bulk solid phase of ZnO [P63mc], etch reaction ZnO(s) + 2 HCl(g) + NMe3(g) → ZnCl2(NMe3)(g) + H2O(g) by ωB97M-V//r2SCAN+rVV10 (remark: only r2SCAN+rVV10 has a lab check's verdict) => overall reaction energy per atom removed -1.09 eV
bare Mo(110), reaction C4H10N* → C4H9* + HN* at a full inhibitor layer of butylamine (bound by BuNH2 → C4H10N* + ½ H2; 5.9 per nm²), 1.54 nm² cell by RPBE//r2SCAN+rVV10 (remark: r2SCAN+rVV10 missed its lab check on layers' densities and losses) => activation barrier 1.36 eV
V_O+H complex in a-GaZnO with Ga:Zn = 1:5, site-averaged, Fermi level at the conduction band minimum (n-type limit), ½O2 and ½H2 references by hybrid DFT (HSE06) (remark: a learned potential made the glass; not checked against measurements; some of its traps are shallow in r2SCAN, and may ionise in a larger cell) => formation energy (charge -1) 4.32 eV
surface reaction RhCl(CO)* → Rh(CO)* + Cl* on the Si-terminated MnP-type RhSi(011) surface (axes b < a < c) by rev-vdW-DF2 (remark: this method puts whole depositions too far uphill) => reaction energy (each species adsorbed separately) -0.19 eV
amorphous TiO2 surface with an OH density of 4.1 nm⁻², reaction MoCl5 → MoCl4* + Cl* at a full inhibitor layer of aniline (bound by aniline + OH* → C6H6N* + H2O; 2.7 per nm²), less one molecule per cell,, supercell area of 1.46 nm² by HSE06-D3(BJ)//r2SCAN+rVV10 (remark: not checked against measurements; one patch of a glass that a learned potential made) => transition-state energy (relative to the separated reactants) -0.79 eV, activation barrier (from the adsorbed state) 1.24 eV, shift of the transition-state energy by the inhibitor (inhibited less uninhibited surface, each at its best site) 0.78 eV, reaction energy (from the separated reactants to the adsorbed products) -1.62 eV
intermetallic ScRh3 [Pm-3m, No. 221] by RPBE + Boltzmann transport (remark: the same calculation in r2SCAN missed its lab check) => electron mean free path at 295 K, as ρλ over the phonon-limited resistivity 4.69 nm, current-weighted electron mean free path at 295 K 5.97 nm
aqueous cleavage of the Si-O bond of C8H24O4Si4 (SMILES C[Si]1(C)O[Si](C)(C)O[Si:1](C)(C)[O:2][Si](C)(C)O1, between its mapped atoms) by acid hydrolysis with H3O⁺, extra explicit waters: 3, etchant: 1 M, mechanism: associative by B3LYP-D4/C-PCM (remark: this method missed its lab check; probably too high, as the hydronium must stay beside the bond) => Gibbs energy rise at 25 °C (between the two points that set ωB97M-V's barrier) 105.4 kJ/mol
metathesis reaction SiCl4 + SiH4 → SiHCl3 + SiH3Cl in the gas phase by transition-state theory with Eckart tunneling on ωB97M-V//ωB97X-D3(BJ) (remark: not checked against measurements) => log10 of the reaction probability per collision (100 °C, high-pressure limit) -30.1, log10 of the reaction probability per collision (200 °C, high-pressure limit) -24.5, log10 of the reaction probability per collision (300 °C, high-pressure limit) -20.9, log10 of the reaction probability per collision (400 °C, high-pressure limit) -18.3